Simulation summary

According to PBE, ilmenite NaSbO3 in R-3 (remark: doubtful: it includes the strain energy of another functional's geometry) has a formation energy from the elements of -1.61 eV atom⁻¹.
According to PBE, Zr₃Nb₂C₅ in I4/mmm has a D(E) averaged from about 0.2 eV below to about 0.2 eV above EF of 0.300 states/eV per atom.
According to SevenNet-l3i5 (machine-learned potential), Fe₇Co in Im3̄m (-2% biaxial strain in the (001) plane) has a volume of 11.6 A^3/atom.
According to LDA, GeSSe in P2₁/m (remark: doubtful) has a D(E) averaged from about 0.2 eV below to about 0.2 eV above EF of 0.159 states/eV per atom.
At the PBEsol level, HfTi2VSi4 in Pmm2 shows a formation energy from the elements of -0.51 eV atom⁻¹.
According to HSE06@PBE, hexagonal HgO (-0.75% biaxial strain in the (0001) plane) has a calculated min. direct gap of 2.324 eV.
According to r²SCAN, LiBSiS₄ in I4̄ has a formation energy from the elements of -0.86 eV atom⁻¹.
At the r²SCAN level, LiLaBi₂ in P4/nmm (+0.75% uniaxial strain along [110]) shows a uniaxial stress σ (positive in tension) of 0.680 GPa.